Calculated properties

Formula, System, Functional, Remark, Net Mo growth per cycle (200 °C) [atoms/nm²], Net Mo growth per cycle (300 °C) [atoms/nm²]
"thermal atomic layer deposition of Mo on Mo(110) from MoF6 and HCHO, with MoF6 dosed first", "doses: 10 Pa for 2 s then 100 Pa for 10 s, with 5 s purges", a mean-field microkinetic model on optB88-vdW//rev-vdW-DF2 (worse than guessing on published processes), "this model missed its lab check; saturation is unsure, as dense layers rebuild the surface; no growth of Mo, with solid C favoured; that may be false, as this functional puts deposition too far uphill", 0.00, 0.00